## Cr2SnTeO8 [No. 65]
r2SCAN+U shifted to the HSE06 gap results
refractive index na at 589 nm: 2.10
refractive index at 589 nm for light polarized along b: 2.03
index of refraction along c at a wavelength of 589 nm: 2.18

## KAuH2Cl8 [No. 2]
r2SCAN+rVV10 shifted to the HSE06 gap results
refractive index at 589 nm normal to the bc plane: 1.74
n(589 nm) at 44° from c: 1.93
refractive index at 589 nm in a direction 30° from the b axis: 2.07

## CaBi2O4 [No. 43]
r2SCAN shifted to the HSE06 gap+SOC results
refractive index na at 589 nm: 2.81
refractive index at 589 nm for light polarized along b: 2.93
index of refraction along c at a wavelength of 589 nm: 2.59

## Tl2VF6 [No. 12]
r2SCAN+U shifted to the HSE06 gap results
n(589 nm) at 14° from c: 1.79
refractive index at 589 nm for light polarized along b: 1.81
principal refractive index at 589 nm (14° from a): 1.84

## MgCd(AsO4)F [C2/c]
r2SCAN shifted to the HSE06 gap results
refractive index at 589 nm normal to the bc plane: 1.76
index of refraction along c at a wavelength of 589 nm: 1.77
refractive index at 589 nm for light polarized along b: 1.79

## C25H27N3O4 [No. 1]
r2SCAN+rVV10 shifted to the HSE06 gap results
n(589 nm) at 52° from c: 1.64
refractive index at 589 nm in a direction 39° from the b axis: 1.81
n(589 nm) at 38° from c: 1.86

## C12H28N6NiO6 [No. 2]
r2SCAN+rVV10 shifted to the HSE06 gap results
refractive index at 589 nm in a direction 47° from the b axis: 1.61
principal refractive index at 589 nm (48° from a): 1.65
n(589 nm) at 35° from c: 1.70

## NaRuO(AsO4) [C2/c]
r2SCAN shifted to the HSE06 gap results
refractive index at 589 nm normal to the bc plane: 2.05
refractive index at 589 nm for light polarized along b: 2.10
index of refraction along c at a wavelength of 589 nm: 4.00

## Li4ZnSe3 [No. 9]
r2SCAN shifted to the HSE06 gap results
n(589 nm) nearly ⊥ bc: 2.25
refractive index at 589 nm for light polarized along b: 2.27
n(589 nm) at 6° from c: 2.27

## ZrVAt6 [No. 162]
r2SCAN+rVV10 shifted to the HSE06 gap results
no(589 nm): 2.73
index of refraction along c at a wavelength of 589 nm: 5.16

## InCr2VO6 [No. 146]
r2SCAN+U shifted to the HSE06 gap results
no(589 nm): 2.25
index of refraction along c at a wavelength of 589 nm: 2.21

## TaV2O6 [No. 1]
r2SCAN+U shifted to the HSE06 gap results
n(589 nm) at 58° from c: 2.26
n(589 nm) at 32° from c: 2.41
principal refractive index at 589 nm (44° from a): 2.58